First-principles data

Calculations on Ag2SOH2 (space group Pmn2_1) with DFT (PBEsol) yield a hole effective mass (harmonic mean over directions) of 0.722 m_e.